First-principles data

Crystal	Symmetry	Theory	Remark	Result
TaMg7N2	P-6m2	r2SCAN meta-GGA	-	calculated density 3.68 g/cm³; energy relative to competing phases 61 meV atom⁻¹; total DOS at the Fermi energy 0.33 per eV per atom
AlOs2Mn2	I4/mmm	r2SCAN meta-GGA	-	calculated density 12.72 g/cm³; cohesion energy 5.49 eV atom⁻¹; total DOS at the Fermi energy 0.415 per eV per atom
SrGeP2	I-42d	r²SCAN+rVV10	-	magnetic moment 0.00 Bohr magnetons per atom
Co2TeO6	P2_1	r²SCAN+U+rVV10	-	E_form -1.13 eV atom⁻¹
Al3NdC3	R3m	r²SCAN+rVV10	4f moments left out	magnetic moment 0.00 Bohr magnetons per atom
MgMnAl2O6	R3	r2SCAN meta-GGA	-	cell volume per atom 9.0 Å3/atom
tetragonal AuCsCl3 perovskite	I4/mmm	r²SCAN+rVV10	-	calculated density 4.98 g/cm³; energy relative to competing phases -29 meV atom⁻¹; cohesion energy 3.03 eV atom⁻¹
Fe2RuAl6	C222	r2SCAN meta-GGA	-	E_form -0.36 eV atom⁻¹
CdCuBS3	P1	HSEsol	-	magnetic moment 0.00 Bohr magnetons per atom
TiLaI6	R3	r²SCAN+rVV10	-	E_form -1.30 eV atom⁻¹
Li3NaRbBr5	P2_1	DFT (PBE)	-	calculated band-gap energy 4.32 eV
K3TaO8	I-42m	r2SCAN meta-GGA	-	calculated density 3.93 g/cm³; energy relative to competing phases 122 meV atom⁻¹; cohesion energy 4.34 eV atom⁻¹